DFT results

crystal, space group, theory, 5d-projected electron count per La site in the occupied bands, La 5d-band center vs. EF (occupied states) [eV], 4f-projected electron count per La site in the occupied bands, La 4f-band center vs. EF (occupied states) [eV], 4d-projected electron count per Pd site in the occupied bands, Pd 4d-band center vs. EF (occupied states) [eV]
La2PdSn6, Amm2, r2SCAN, 2.2, -2.14, 0.1, -1.51, 9.3, -3.64